{"compound": "La2AsN", "space_group": "P4/mmm, no. 123", "method": "PBEsol+D3", "ΔH_f [eV per atom]": -1.23}
{"compound": "Mg3Sc2O6", "space_group": "R3m, no. 160", "method": "LAK", "remark": "doubtful: it includes the strain energy of another functional's geometry", "ΔH_f [eV per atom]": -3.31}